Calculations on Al-site-doped AlP (F-43m) with 3.8×10²⁰ Si atoms per cm³ (1.56% of that sublattice) (neutral dopants on a regular lattice, r2SCAN cell of the dopant-free crystal, SOC off) with LAK on r2SCAN geometries (remark: the same calculation in HSE06 missed its lab check) yield a computed ΔEg on doping (host-like band edges) of -0.029 eV.
Calculations on Se-doped 2H-MoS₂ (P63/mmc) with 1% of S sites substituted (3.7×10²⁰ cm⁻³) (non-SOC calculation, bulk layered phase, ordered array of charge-neutral dopants, undoped lattice constants from r2SCAN+rVV10) with TASK on r2SCAN+rVV10 geometries (remark: the same calculation in HSE06 missed its lab check; other states lie between the host-like edges; the band edge that is followed isn't the host's outermost in this method) yield a computed ΔEg on doping (host-like band edges) of -0.004 eV.
With r2SCAN, we obtain for heavily Be-doped InAlP₂ (P-4m2) with 3.12% substitution on the In sublattice (3.4×10²⁰ cm⁻³) (periodically doped ordered alloy, neutral impurities, r2SCAN cell parameters from before doping, excluding SOC) (remark: the same calculation in HSE06 missed its lab check) a computed ΔEg on doping (host-like band edges) of 0.004 eV.
With HSE06 on r2SCAN geometries, we obtain for Ge_Sn-doped Zn₂SnO₄ (P₄₁₂₂) at 12.5% site fraction, 1.5×10²¹ Ge/cm³ (neutral dopants on a regular lattice, r2SCAN cell of the dopant-free crystal, SOC off) (remark: this method missed its lab check) a computed ΔEg on doping (host-like band edges) of -0.026 eV.
With LAK on r2SCAN geometries, we obtain for rhombohedral (R3m) InGaZnO₄ in which 4% of the In is replaced by Ti ([Ti] = 4.9×10²⁰ cm⁻³) (layered Ga/Zn ordering, periodically repeated neutral impurities, r2SCAN lattice of the pure host crystal, spin-orbit coupling not included) (remark: the same calculation in HSE06 missed its lab check) a computed ΔEg on doping (host-like band edges) of 0.013 eV.
Calculations on Sb-site-doped InSb (F-43m) with 9.0×10²⁰ Bi atoms per cm³ (6.25% of that sublattice) (periodic impurity array (q = 0), undoped r2SCAN+rVV10 latt. params., w/o SOC) with LAK on r2SCAN geometries (remark: the same calculation in HSE06 missed its lab check) yield a computed ΔEg on doping (host-like band edges) of -0.095 eV.
With r2SCAN, we obtain for Cd-site-doped CdTe (F-43m) with 9.0×10²⁰ Na atoms per cm³ (6.25% of that sublattice) (periodic impurity array (q = 0), undoped r2SCAN+rVV10 latt. params., w/o SOC) (remark: the same calculation in HSE06 missed its lab check) a computed ΔEg on doping (host-like band edges) of 0.132 eV.
Calculations on heavily phosphorus-doped Si₃Ge (P-4m2, doping concentration 1.9 × 10²⁰ cm⁻³, 0.521% of the Si sublattice) (ordered-alloy host, neutral dopant superlattice, 4 Si nearest neighbors, lattice fixed at the undoped r2SCAN value, -42m site, without SOC) with TASK on r2SCAN geometries (remark: the same calculation in HSE06 missed its lab check; another form is close in energy, and other methods may prefer it) yield a computed ΔEg on doping (host-like band edges) of -0.013 eV.
With LAK on r2SCAN+rVV10 geometries, we obtain for Tc-doped 2H-MoTe₂ (P63/mmc) with 4.17% of Mo sites substituted (5.4×10²⁰ cm⁻³) (layered bulk, q = 0 dopants in a periodic supercell, cell fixed at the host r2SCAN+rVV10 lattice, dopant site mm2, spin-orbit coupling not included) (remark: not checked against measurements; another form is close in energy, and other methods may prefer it; other states lie between the host-like edges) a computed ΔEg on doping (host-like band edges) of 0.003 eV.
With LAK on r2SCAN geometries, we obtain for C2/m β-Ga₂O₃ with 1.67% B substitution on the Ga sublattice (6.3×10²⁰ dopants/cm³) (periodically repeated neutral dopants, site with 4 O neighbors and point symmetry m, r2SCAN lattice constants of the pristine host, no SOC) (remark: the same calculation in HSE06 missed its lab check; another form is close in energy, and other methods may prefer it; other states lie between the host-like edges) a computed ΔEg on doping (host-like band edges) of 0.013 eV.
Calculations on Zn-site-doped ZnSe (F-43m) with 6.9×10²⁰ Li atoms per cm³ (3.12% of that sublattice) (neutral dopants on a regular lattice, r2SCAN cell of the dopant-free crystal, SOC off) with HSE06 on r2SCAN geometries (remark: this method missed its lab check) yield a computed ΔEg on doping (host-like band edges) of 0.035 eV.
Calculations on heavily Cd-doped 4H-SiC (P6_3mc) with 2.78% substitution on the C sublattice (1.3×10²¹ cm⁻³) (neutral dopant in a periodic supercell, hexagonal site with 4 Si neighbors, undoped r2SCAN lattice parameters, 3m site symmetry, without SOC) with TASK on r2SCAN geometries (remark: not checked against measurements; another form is close in energy, and other methods may prefer it) yield a computed ΔEg on doping (host-like band edges) of 0.250 eV.